Simulation summary

- near-interface O vacancy in GeO$_2$/Ge(111), 3.0 Å into the amorphous GeO2 from interface 1, at a site bonded to 2 Ge: DFT-r2SCAN (remark: one site in one model; one charge is only metastable; not converged with the cell's size; the same calculation in HSE06 missed its lab check) defect level (+2/+1) above E$_V$ of germanium -0.23 eV, defect level (+2/0) above E$_V$ of germanium -1.08 eV